Calculated properties

Crystal & Space group & System & Theory & Remark & Result \\
\hline
In$_3$Sc$_4$N$_7$ & No. 160 & under uniaxial strain of -1.5% in the [0001] direction & PET-OMat-S+D3(BJ) (machine-learned potential) & - & E$_{strained}$ − E$_{unstrained}$ 2.645 meV/atom; longitudinal stress in uniaxial tension (+) or compression (−) -4.733 GPa \\
Ge2N2O & Cmc21 & +3% uniaxial strain along [010], other dimensions held & PBEsol & - & E$_{strained}$ − E$_{unstrained}$ 5.922 meV/atom; longitudinal stress in uniaxial tension (+) or compression (−) 4.639 GPa \\
GeBiTe$_3$ & No. 148 & under uniaxial strain of +3% in the [1$\bar{1}$00] direction & rVV10 & - & E$_{strained}$ − E$_{unstrained}$ 3.422 meV/atom; longitudinal stress in uniaxial tension (+) or compression (−) 1.039 GPa \\
β-PtO2 & Pnnm & -3% uniaxial strain along [001] & AM05 & - & E$_{strained}$ − E$_{unstrained}$ 10.64 meV/atom; longitudinal stress in uniaxial tension (+) or compression (−) -10.18 GPa \\
Al3PAs2 & Imm2 & +3% biaxial strain in the (001) plane, other dimensions held & PBEsol & - & E$_{strained}$ − E$_{unstrained}$ 19.96 meV/atom; average in-plane normal stress (+ tensile, − compressive) 4.572 GPa \\
Ga$_4$Ni$_3$CoGe$_4$ & No. 121 & under uniaxial strain of -3.6% in the [110] direction & PET-OMat-S (machine-learned potential) & - & E$_{strained}$ − E$_{unstrained}$ 7.992 meV/atom; longitudinal stress in uniaxial tension (+) or compression (−) -4.747 GPa \\
CuCoWTi & No. 47 & under uniaxial strain of +1% in the [001] direction & MACE-MPA-0 (machine-learned potential) & - & E$_{strained}$ − E$_{unstrained}$ 0.336 meV/atom; longitudinal stress in uniaxial tension (+) or compression (−) 0.740 GPa \\
AlGaB$_2$N$_4$ & No. 160 & (0001) biaxial strain, ε = +1% & BLYP & - & E$_{strained}$ − E$_{unstrained}$ 2.521 meV/atom; average in-plane normal stress (+ tensile, − compressive) 4.749 GPa \\
Cd3HgS2Se2 & R3m & +3.38% shear strain between [0001] and [11-20] & Stillinger-Weber (force field) & - & E$_{strained}$ − E$_{unstrained}$ 2.730 meV/atom; τ$_{shear}$ 0.979 GPa \\
Mg$_3$BN$_3$ (magnesium boron nitride) & No. 194 & under uniaxial strain of +1.5% in the [1$\bar{1}$00] direction & PET-OMat-S (machine-learned potential) & - & E$_{strained}$ − E$_{unstrained}$ 0.840 meV/atom; longitudinal stress in uniaxial tension (+) or compression (−) 1.510 GPa \\
ZnMgS$_2$ & No. 33 & (001) biaxial strain, ε = -0.5% & PBEsol & - & E$_{strained}$ − E$_{unstrained}$ 0.380 meV/atom; average in-plane normal stress (+ tensile, − compressive) -0.587 GPa \\
BaFe2C2 & I4/mmm & +1.5% biaxial strain in the (001) plane & MACE-MPA-0 (machine-learned potential) & - & E$_{strained}$ − E$_{unstrained}$ 6.009 meV/atom; average in-plane normal stress (+ tensile, − compressive) 4.463 GPa \\
wurtzite gallium arsenide & No. 186 & sheared by +4.5% between the [0001] and [11$\bar{2}$0] axes & PBEsol & - & E$_{strained}$ − E$_{unstrained}$ 4.914 meV/atom; τ$_{shear}$ 1.541 GPa \\
Be$_2$CdS$_2$Se & No. 44 & +1.6% uniaxial deformation along [100], cell otherwise fixed & r2SCAN & - & E$_{strained}$ − E$_{unstrained}$ 1.881 meV/atom; longitudinal stress in uniaxial tension (+) or compression (−) 2.017 GPa \\
CdAs$_2$ (cadmium diarsenide) & No. 98 & (001) biaxial strain, ε = -2% & LDA & - & E$_{strained}$ − E$_{unstrained}$ 3.917 meV/atom; average in-plane normal stress (+ tensile, − compressive) -1.310 GPa \\
Al$_3$InSb$_4$ & No. 156 & (11$\bar{2}$0) biaxial strain, ε = +3% & PET-OMat-S (machine-learned potential) & - & E$_{strained}$ − E$_{unstrained}$ 15.62 meV/atom; average in-plane normal stress (+ tensile, − compressive) 2.570 GPa \\
B2NP & R3m & +1.5% biaxial strain in the (0001) plane, other dimensions held & SevenNet-l3i5 (machine-learned potential) & - & E$_{strained}$ − E$_{unstrained}$ 6.291 meV/atom; average in-plane normal stress (+ tensile, − compressive) 7.898 GPa \\
Ge$_4$RuP$_4$ & No. 1 & (001) biaxial strain, ε = +1.5% & vdW-DF3-opt2 & - & E$_{strained}$ − E$_{unstrained}$ 5.169 meV/atom; average in-plane normal stress (+ tensile, − compressive) 3.019 GPa \\
AlScN$_2$ & No. 166 & sheared by +6.75% between the [1$\bar{1}$00] and [11$\bar{2}$0] axes & MACE-MPA-0 (machine-learned potential) & - & E$_{strained}$ − E$_{unstrained}$ 22.05 meV/atom; τ$_{shear}$ 10.41 GPa \\
PbBr$_3$ & No. 12 & sheared by +2.25% between the [100] and [010] axes & rVV10 & - & E$_{strained}$ − E$_{unstrained}$ 0.568 meV/atom; τ$_{shear}$ 0.236 GPa \\
L12 InAg$_3$ & - & under uniaxial strain of -1% in the [111] direction & BEEF-vdW & doubtful: the k-mesh, or the interpolation on it, may be too coarse & E$_{strained}$ − E$_{unstrained}$ 0.042 meV/atom; longitudinal stress in uniaxial tension (+) or compression (−) -0.296 GPa \\
SnMg$_4$Se$_2$Te$_3$ & No. 160 & (0001) biaxial strain, ε = +1% & r2SCAN+rVV10 & - & E$_{strained}$ − E$_{unstrained}$ 1.592 meV/atom; average in-plane normal stress (+ tensile, − compressive) 1.007 GPa \\
thortveitite-type In2Ge2O7 & C2/m & +3.6% shear strain between [100] and [010] & PBEsol & - & E$_{strained}$ − E$_{unstrained}$ 2.517 meV/atom; τ$_{shear}$ 1.720 GPa \\
NH$_4$At & No. 44 & (001) biaxial strain, ε = -1% & PET-MAD-S 1.6 (machine-learned potential) & - & E$_{strained}$ − E$_{unstrained}$ 0.192 meV/atom; average in-plane normal stress (+ tensile, − compressive) -0.174 GPa \\